DFT results

We ran TPSSh on SrAgTeBr in P4/nmm and found that its computed VBM–CBM gap is 1.79 eV.
We ran MS-PBEl on the V_Ti× defect (site 1 of 2) in Ti2Mo2SSe7 in P3m1 (36-atom cell, from the pure elements) (remark: doubtful: it includes the strain energy of another functional's geometry) and found that its ΔEf is 4.47 eV.
When the (100) facet of NaAlSe2 in I4/mcm (7.5 Å film) is calculated with r²SCAN, the EA is 3.24 eV.
When the (100) facet of ordered BaS0.2Se0.8 in Immm (4.6 Å film) is calculated with HISS, the computed direct gap Eg,dir is 3.474 eV.
When a neutral Ni vacancy (next to 10 Ni and 2 Ti) in TiNi7 in Fm-3m (32-atom cell, Ti-rich) is calculated with HSE (remark: doubtful: it includes the strain energy of another functional's geometry), the ΔEf is 1.02 eV.
When the V_Ni× defect (12-fold site) in Ni6BSi2 in P31m (27-atom cell) is calculated with HSE12, the DOS near EF (about ±0.4 eV) is 0.255 states/eV per atom.
We ran PET-OMat-S (machine-learned potential) on the (001) facet of YCo4Sn2Ge4 in I-42m (12.5 Å film) and found that its surface energy γ is 1.08 J m⁻².
We ran r²SCAN on the V_Sc× defect (15-fold site) in Sc5As3 in P63/mcm (48-atom cell) and found that its mean outward displacement of first-shell atoms from the defect site is -0.024 Å and its largest displacement magnitude among host-lattice atoms is 0.159 Å.
We ran HSE on SrGe2P2 in R-3m and found that its DOS near EF (about ±0.4 eV) is 0.059 states/eV per atom.
When TiTa2Ru4Al in P4/mmm is calculated with r2SCAN+SOC (remark: doubtful: it includes the strain energy of another functional's geometry), the heat of formation is -0.69 eV atom⁻¹.
We ran DFT-LDA on the (010) facet of CsK2CdF5 in Immm (9.6 Å film) (remark: doubtful: it includes the strain energy of another functional's geometry) and found that its surface energy γ is 0.54 J m⁻².
When the Cu_Rh defect (site 1 of 2) in NbRh in Pmma (1 in 12) is calculated with DFT-LDA, the DOS near EF (about ±0.4 eV) is 0.886 states/eV per atom.